Calculated properties

Q: What does B3LYP-D4/C-PCM with no outer waters give for [Sn(C<sub>2</sub>H<sub>6</sub>O<sub>7</sub>P<sub>2</sub>)(H<sub>2</sub>O)<sub>3</sub>]⁰(aq) (roughly square pyramidal, singlet, ligand bound by 2 phosphoryl O, protonated at alcohol O and phosphoryl O ×2; ligand, in any protonation state: 1-hydroxyethane-1,1-diphosphonate)?
A: The shortest bond length from Sn to the ligand's phosphoryl O is 2.191 Å, the longest bond length from Sn to the ligand's phosphoryl O is 2.221 Å, the shortest bond length from Sn to water is 2.445 Å and the longest bond length from Sn to water is 2.778 Å.